DFT (r2SCAN) predicts that Ta at the coincidence interface of Mo(001) with TiN(001) (most stable site, one solute atom per 0.79 nm², matched at 8:9 surface cells, rotated by 45°, TiN strained by -0.7% and -0.7%) (remark: an idealized interface, with no sites tried inside the TiN) has a minimum Ta-N distance from the solute of 2.32 Å, a minimum Ta-Mo distance from the solute of 2.81 Å, a minimum Ta-Ti distance from the solute of 3.16 Å, a net atomic charge of the Ta solute (Bader) of 0.92 e and a Voronoi volume of the Ta solute of 18.0 Å³. DFT (r2SCAN) gives Ta segregant at the coincidence interface between Cu(111) and β-Si3N4(0001) (lowest-energy site, one solute atom per 0.50 nm², 9:1 surface unit cell match, twist angle 0°, Si3N4 strain -0.3% and -0.3%) (remark: an idealized interface, with no sites tried inside the Si3N4) a minimum Ta-N distance from the solute of 1.99 Å, a minimum Ta-Cu distance from the solute of 2.51 Å, a minimum Ta-Si distance from the solute of 2.63 Å, a net atomic charge of the Ta solute (Bader) of 1.39 e, a m_Hirshfeld of the Ta solute of 0.00 μ_B and a Voronoi volume of the Ta solute of 13.0 Å³.